Simulation summary

Ir3Ni3Ge2Si (#189); PBEsol; volume: 13 Å³/atom
WCu4Al (#65); MACE-MPA-0 (machine-learned potential); formation energy: 0.1 eV/atom
BeZn4S5 (#119); r2SCAN; lattice constant a: 3.726 Å; lattice constant c: 26.63 Å; density: 3.870 g/cm³; mean distance to the nearest neighbour: 2.276 Å; shortest distance from Be to its first shell of neighbours: 2.173 Å; longest distance from Be to its first shell of neighbours: 2.173 Å
L12 TiPd3 (#221), biaxially strained by -1.5% in the (111) plane; SevenNet-l3i5 (machine-learned potential) (remark: without LO-TO splitting); highest zone-center phonon frequency: 230 cm-1
TiSn3S3Se5 (P3m1), -0.8% uniaxial strain along [1-100]; r²SCAN+D3(BJ) (remark: doubtful); volume: 24 Å³/atom
Sr6AsN (C2/m); PET-MAD-S 1.6 (machine-learned potential); volume: 40 Å³/atom
NaLaSe2 (#164); PET-OMAD-S (machine-learned potential) (remark: without LO-TO splitting); highest zone-center phonon frequency: 188 cm-1
BaPdAs2 (#63), keeping the BaPdSb2 lattice; PET-MAD-S 1.6 (machine-learned potential) (remark: without LO-TO splitting); highest zone-center phonon frequency: 155 cm-1
Ba2LuPO6 (#225); HISS+SOC; lowest optical phonon at the zone centre (negative if imaginary): 144.4 cm⁻¹
Na3TaO4 (#12); r2SCAN; mean distance from Na to its 6 nearest neighbours: 2.387 Å
ZrNi3B (#221); PBEsol+SOC; density of states within about 0.2 eV of the Fermi level: 0.933 states/eV per atom
Sn2PtSSe5 (#156), external pressure of 6 GPa; B3LYP (remark: doubtful: the step to a band edge, which was taken from another method's bands, may not hold here); calculated smallest direct gap: 1.975 eV